According to r²SCAN, lithium diffusion along the Σ5 (310)[001] symmetric tilt grain boundary in fcc rhodium (remark: this method missed its lab check; may depend on the cell's width) has a migration barrier of the Li interstitial or interstitialcy (along [001]) of 1.57 eV and a migration barrier of the Li interstitial or interstitialcy (along [1-30]) of 1.16 eV.